Formula; Symmetry; Case; Method; Result
α-Al2O3; R-3c; (Zr_Al–N_O) defect complex, charge -1, spin 1/2, about C1 symmetry; DD-PBE0 on HSE06 geometries; "spin population summed over all Al atoms 0.04 electrons; spin population summed over all N atoms 0.00 electrons; spin population summed over all O atoms 0.27 electrons; spin population summed over all Zr atoms 0.70 electrons"
wurtzite AlN; P63mc; (Si_Al–Li_Al) defect complex, charge 0, spin 1/2, about C1 symmetry; hybrid DFT (HSE06); "spin population summed over all Al atoms 0.00 electrons; spin population summed over all Li atoms 0.02 electrons; spin population summed over all N atoms 0.98 electrons; spin population summed over all Si atoms 0.00 electrons"